Relaxed structures from a DFT study of the gas-phase insertion B(CH3)3 + GeH2 → CH3B(CH3)GeH2CH3

They can include metastable forms and fragments. Learned potentials proposed many of the starting structures.

A free molecule (1 B, 3 C, 1 Ge and 11 H atoms, singlet), relaxed in ωB97X-D3(BJ):
16
pbc="F F F"
C 1.873 -1.263 -1.132
H 2.396 -1.388 -0.172
H 2.626 -1.225 -1.933
H 1.24 -2.149 -1.295
Ge 0.78 0.362 -1.104
H 1.721 1.58 -0.942
H 0.111 0.531 -2.49
B -0.64 0.383 0.408
C -1.762 1.477 0.395
H -2.178 1.707 1.389
H -1.507 2.411 -0.129
H -2.589 1.017 -0.186
C -0.567 -0.684 1.554
H 0.173 -0.275 2.273
H -0.171 -1.665 1.249
H -1.506 -0.818 2.116

An intermediate (1 B, 3 C, 1 Ge and 11 H atoms, singlet), relaxed in ωB97X-D3(BJ):
16
pbc="F F F"
C -1.558 0.807 -0.103
H -2.08 0.829 -1.074
H -1.506 1.843 0.27
H -2.205 0.242 0.591
B -0.125 0.099 -0.227
C -0.04 -1.349 -0.909
H -0.37 -1.314 -1.961
H -0.715 -2.055 -0.394
H 0.972 -1.785 -0.895
C 0.634 0.151 1.335
H 0.26 0.916 2.025
H 1.671 -0.129 1.607
H 0.104 -0.79 1.562
Ge 1.786 1.419 -0.097
H 0.519 0.921 -1.114
H 2.654 0.194 -0.615
